First-principles data

FeSi-type GeRh, (001) facet, 12.1 Å film
functional: LDA
work function φ: 4.8 eV

La2Bi (I4/mmm), (100) surface, 6.9 Å film
functional: AM05
work function φ: 2.1 eV